DFT results

compound; symmetry; case; method; remark; result
La₂SbTe₃(100) surface; No. 129; film thickness 4.4 Å; HSE06; doubtful: it includes the strain energy of another functional's geometry; surface energy 0.50 J/m²
B-O₅V₂; -; Bi incorporated on the vanadium sublattice, 1 out of 8; optB86b-vdW; doubtful: it includes the strain energy of another functional's geometry; substitution energy 5.95 eV